First-principles data

We ran binary-encounter-Bethe (BEB) theory on Hartree-Fock orbitals with an ωB97M-V threshold on gaseous BCl(AsH3) (name: (arsine)chloroboron) (remark: not checked against measurements) and found that its total EI cross section (70 eV) is 10.4 Å², its total EI cross section (100 eV) is 9.70 Å², its total EI cross section (200 eV) is 7.24 Å², its total EI cross section (500 eV) is 4.05 Å² and its total EI cross section (1000 eV) is 2.41 Å².
We ran binary-encounter-Bethe (BEB) theory on Hartree-Fock orbitals with an ωB97M-V threshold on gaseous TiPhCl3 (name: trichloro(phenyl)titanium) (remark: not checked against measurements; Hartree-Fock's electronic state may differ from DFT's) and found that its total EI cross section (70 eV) is 23.7 Å², its total EI cross section (100 eV) is 23.0 Å², its total EI cross section (200 eV) is 18.3 Å², its total EI cross section (500 eV) is 10.7 Å² and its total EI cross section (1000 eV) is 6.48 Å².
When gaseous Sn(O)Me (name: methyloxotin) is calculated with binary-encounter-Bethe (BEB) theory on Hartree-Fock orbitals with an ωB97M-V threshold (remark: not checked against measurements; its ionization threshold is unsure), the total EI cross section (70 eV) is 8.12 Å², the total EI cross section (100 eV) is 7.79 Å², the total EI cross section (200 eV) is 6.07 Å², the total EI cross section (500 eV) is 3.52 Å² and the total EI cross section (1000 eV) is 2.12 Å².
When gaseous PH(OH) (name: hydrido(hydroxo)phosphorus) is calculated with binary-encounter-Bethe (BEB) theory on Hartree-Fock orbitals with an ωB97M-V threshold (remark: not checked against measurements), the total EI cross section (70 eV) is 5.61 Å², the total EI cross section (100 eV) is 5.43 Å², the total EI cross section (200 eV) is 4.28 Å², the total EI cross section (500 eV) is 2.51 Å² and the total EI cross section (1000 eV) is 1.52 Å².
When gaseous Mo(NtBu)Cl2 (name: (tert-butylimido)dichloromolybdenum) is calculated with binary-encounter-Bethe (BEB) theory on Hartree-Fock orbitals with an ωB97M-V threshold (remark: not checked against measurements; Hartree-Fock's electronic state may differ from DFT's), the total EI cross section (70 eV) is 21.9 Å², the total EI cross section (100 eV) is 21.4 Å², the total EI cross section (200 eV) is 17.1 Å², the total EI cross section (500 eV) is 10.0 Å² and the total EI cross section (1000 eV) is 6.09 Å².